First-principles data

Calculations on Pd2Si (space group P4/nmm) with r2SCAN yield a σ_abs/V for a small spherical nanoparticle in water at λ = 400–700 nm of 17 μm²/μm³ and a σ_abs/V for a small spherical nanoparticle in water at λ = 700–1350 nm of 4.3 μm²/μm³.

Calculations on ScPdAs (space group P21/m) with r2SCAN yield a volume of 17 Å³/atom.

Calculations on K2Tl2CdF6 (space group C2/m) with r2SCAN yield a distance to the convex hull of 46 meV per atom, a cohesive energy per atom of 3.51 eV per atom, a density ρ of 5.31 g/cm³ and a formation energy E_f calculated with spin–orbit coupling (SOC) of -2.367 eV per atom.

With r2SCAN, we obtain for RuCd2H6 (space group Fm-3m) a Ru 4d electron count per atom (filled states) of 7.8, a centroid of the occupied Ru 4d PDOS (E_VBM = 0) of -1.50 eV, a Cd 4d electron count per atom (filled states) of 10, a centroid of the occupied Cd 4d PDOS (E_VBM = 0) of -7.49 eV, a H 1s electron count per atom (filled states) of 1.3 and a centroid of the occupied H 1s PDOS (E_VBM = 0) of -3.32 eV.

Calculations on HgIn4SnS8 (space group R3m) with r2SCAN yield a real relative permittivity (n² − k²) at 633 nm of 8.4 and an imaginary part of the dielectric constant at a wavelength of 633 nm of 0.60.

With r²SCAN with spin–orbit coupling, we obtain for K2LiBS3 (space group C2) a spin splitting ΔEVB of 0.00 meV and an energy separation of the spin-split conduction bands of 0.00 meV.

With r²SCAN+rVV10, we obtain for Hg2CdS3 (space group Cmc21) a C11 of 81.5 GPa, a C12 of 55.1 GPa, a C13 of 47.6 GPa, a C22 of 81.5 GPa, a C23 of 47.9 GPa and a C33 of 93.4 GPa.

Calculations on Sr4P (space group Pm-3m) with r²SCAN+rVV10 yield an ωp of 1.53 eV, an rms band velocity at the Fermi level of 2.60 ×10⁵ m/s, a ρλ of 61.1 ×10⁻¹⁶ Ω m² and a degree of transport spin polarisation of -48 %.

With r²SCAN+rVV10, we obtain for CuSbS3 (space group R-3) a bulk modulus of 45 GPa.

With r2SCAN, we obtain for GdIn (space group P4/mmm) a Gd–In nearest-neighbor distance of 3.33 Å.

With r2SCAN, we obtain for Ac2MgSnS6 (space group P21/c) a calculated Eg^dir of 2.03 eV and a calculated Eg (with SOC) of 1.83 eV.

Calculations on Ag2Cr2GeS6 (space group C2/m) with r2SCAN yield a G-modulus of 16.8 GPa, a Young's modulus E of 44.4 GPa, a lateral contraction ratio ν of 0.32, a density ρ of 4.26 g/cm³, a bulk modulus B of 21.8 GPa and a universal anisotropy of 71.

Calculations on elpasolite Cs2KScCl6 (space group Fm-3m) with r²SCAN+rVV10 yield a G-modulus of 11.0 GPa, a Young's modulus E of 28.5 GPa, a lateral contraction ratio ν of 0.29, a density ρ of 2.96 g/cm³, a bulk modulus B of 22.9 GPa and a universal anisotropy of 2.3.

With r²SCAN+rVV10, we obtain for Y6Bi2TeSe3 (space group C2/m) an imaginary part of the dielectric constant due to interband transitions at 3 eV of 8.7 and an imaginary part of the dielectric constant due to interband transitions at 5 eV of 8.3.

With HSE06, we obtain for NiSb2F8·6H2O (space group P21/c) a calculated Eg^dir of 6.38 eV and a calculated Eg (with SOC) of 6.31 eV.

Calculations on Ti4CuC2 (space group Cmcm) with r2SCAN yield a principal component of the electric field gradient at the copper site of -4.04 ×10²¹ V/m², an electric field gradient asymmetry η at the copper nucleus of 0.37, a magnitude of e²qQ/h at the Cu site of 21.5 MHz, a highest ν_NQR(Cu) of 11.0 MHz, a principal component of the electric field gradient at the carbon site of -0.27 ×10²¹ V/m² and an electric field gradient asymmetry η at the carbon nucleus of 0.60.

Calculations on LaIr2Zn2B (space group P4/mmm) with r2SCAN yield a ρ × λ (worst axis) of 36.4 ×10⁻¹⁶ Ω m².

With r²SCAN+rVV10, we obtain for BaZnMnTe3 (space group Cmcm) a bulk modulus divided by modulus of rigidity of 1.99, a compressional wave velocity of 3.21 km/s, a transverse sound velocity of 1.76 km/s, a Debye velocity of 1.96 km/s, a Debye temperature of 188 K and a lower limit of lattice thermal conductivity of 0.39 W/mK.

Calculations on RbTlCuBr4 (space group P21) with r²SCAN+U+rVV10 yield a volume of 31 Å³/atom.

With r2SCAN, we obtain for La2Cu2AsO2Te (space group P4mm) a magnitude of e²qQ/h at the As site of 93.9 MHz, a highest ν_NQR(As) of 46.9 MHz, a principal component of the electric field gradient at the oxygen site of 0.60 ×10²¹ V/m², an electric field gradient asymmetry η at the oxygen nucleus of 0.78, a magnitude of e²qQ/h at the O site of 0.372 MHz and a highest ν_NQR(O) of 0.102 MHz.

Calculations on KBiZn2Cl8 (space group R-3) with r²SCAN+rVV10 yield a principal component of the electric field gradient at the potassium site of 0.53 ×10²¹ V/m², an electric field gradient asymmetry η at the potassium nucleus of 0.00, a magnitude of e²qQ/h at the K site of 0.775 MHz, a highest ν_NQR(K) of 0.388 MHz, a principal component of the electric field gradient at the bismuth site of -1.20 ×10²¹ V/m² and an electric field gradient asymmetry η at the bismuth nucleus of 0.00.

With r2SCAN, we obtain for LaAsS (space group Pnma) a C44 of 67.5 GPa, a C55 of 38.0 GPa and a C66 of 39.7 GPa.

With r²SCAN+rVV10, we obtain for Tl2MgBrCl3 (space group Immm) a distance to the convex hull of 73 meV per atom, a cohesive energy per atom of 3.23 eV per atom, a density ρ of 5.12 g/cm³ and a formation energy E_f calculated with spin–orbit coupling (SOC) of -1.467 eV per atom.

Calculations on CaVF5 (space group P21/c) with r²SCAN+U yield a V–F nearest-neighbor distance of 1.87 Å and a Ca–F nearest-neighbor distance of 2.22 Å.